First-principles data

rev-vdW-DF2 run on the reaction BHCl2* → BCl2* + H* on Rh(100) (remark: not checked against measurements) finished: ΔE of reaction with adsorbates at infinite separation = -0.28 eV
HSE06-D3(BJ)//r²SCAN+rVV10 run on otherwise H-saturated Si(001)(2×1) containing SB steps without rebonding, reaction SiCl3* + H* → SiCl2* + HCl(g) (elimination from an adsorbed fragment; the group's Cl leaves with the other site's H) at two neighbouring atoms of a step's edge (Si-SiCl3 and Si-H), 4.73 nm² cell (remark: not checked against measurements) finished: energy of reaction to the separated products, best of the sites examined = 2.31 eV
r²SCAN+rVV10 run on reconstructed, F-bearing fluorinated wurtzite ZnO(10-10) after substitution of F for O (2.2 O sites per nm², 2 F per site), 1.34 nm² cell (remark: a rebuilt layer, which a real surface needn't reach) finished: broken backbonds per supercell = 11
r²SCAN with HSE06 band edges run on Al7BN8 (space group Cm, monoclinic), Sc_B, an ordered alloy (remark: a further charge may be stable) finished: stable dopant charge state q (the only one) = 0.00 e
rev-vdW-DF2 run on single chlorine adatom on a bare TiC(100) surface (remark: not checked against measurements) finished: ΔE_ads from the free atom (negative = exothermic) = -2.704 eV
r2SCAN run on zinc-blende InP (space group F-43m), O on P's site next to Sn on In's site, charge 0, atom: Sn with 3 P at 2.61 Å and 1 O at 3.09 Å, part of the defect finished: net Bader charge on Sn in the ground state = 0.69 e
r²SCAN+rVV10 run on halite-structure MgO with 1 Al plus 1 Li on the Mg sublattice, 16 formula units per cell, lowest arrangement found, stress-free, space group I4/mmm, pseudocubic axes a ≤ b ≤ c (remark: not checked against measurements) finished: lattice parameter a = 4.162 Å, lattice parameter b = 4.162 Å, lattice parameter c = 4.174 Å, V per formula unit = 18.07 Å^3
r2SCAN run on amorphous In-Ga-Zn oxide (In:Ga:Zn = 3:1:2), Ga atom (bonded to 4 O; to 5 O without the defect; 2.28 Å from the defect) at an O vacancy holding two H (charge 0; as two H on metals; the missing O was bonded to 2 In, 1 Ga and 1 Zn; nearest metals In at 2.0 Å, In at 2.2 Å, Ga at 2.3 Å, Zn at 2.8 Å and Ga at 3.3 Å) (remark: not checked against measurements; a learned potential made the glass; includes a lasting rearrangement of the glass; with the core hole its sign may differ) finished: Ga 1s binding energy shift in the initial-state approximation, relative to the Ga mean in the pristine film = 0.26 eV, initial-state Ga 1s core-level binding energy shift relative to the same atom in the defect-free structure = 0.14 eV
HSE06 on r²SCAN geometries run on GaP (F-43m) with S on 6.25% of the P sites (1.5×10²¹ cm⁻³), periodic array of neutral dopants, at the undoped r2SCAN lattice, no spin-orbit coupling (remark: not checked against measurements) finished: shift of the lowest split CBM level upon doping = -0.152 eV, CB-edge spectral weight in the lowest split level = 80 %, energy shift on doping of the second-lowest component of the split conduction band minimum = 0.234 eV, unfolding weight of the second CBM sublevel in order of increasing energy = 19 %
r2SCAN run on a-Ga-Zn-O (cation ratio Ga:Zn = 2:1), Ga atom (bonded to 5 O at 1.91 to 1.97 Å), defect-free, quenched sample 5 (remark: such values missed their lab check; a learned potential made the glass) finished: C_Q(⁷¹Ga) = 13.6 MHz, quadrupolar asymmetry parameter η_Q = 0.56
r²SCAN + T-matrix and Boltzmann transport run on zinc-blende InAs (space group F-43m), Nb on In's site, charge +1, 1 unpaired electron, no free-carrier scattering, 1e20 defects/cm³ (remark: this method missed its lab check on dopants that give free carriers; the defect's scattering is probably a little low; leaves out scattering by the defect's spin or reorientation; the host's gap nearly or wholly closes in this functional; sensitive to a small gap between the defect's levels) finished: κ_lat(200 K) = 21.0 W/mK, κ_lat(400 K) = 11.5 W/mK, κ_lat(600 K) = 7.76 W/mK
ωB97X-D3(BJ) run on the gas-phase oxidative addition IrCp + CH3CH2I → Ir(C2H5)CpI finished: reaction entropy ΔS_r (298 K, 1 bar) = -208.2 J/(mol K), ΔZPE of reaction = 6.5 kJ mol⁻¹